Simulation summary

With r²SCAN+rVV10, we obtain for the reaction Si-O + NH3 → Si-NH2 + H-O of one molecule with one Si-O bond in organosilicate glass (SiCOH) with two methyl groups to three Si (modelled as Si27C18O45H54) (at one 1.64 Å bond picked for a low transition state, with the attacked Si bonded to 3 O and 1 C, and the leaving O to 2 Si at an angle of 130° to the bond) (remark: not checked against measurements; the glass is a bond-switching model) an E(pre-reaction complex) − E(empty glass) − E(free molecule) of -0.26 eV.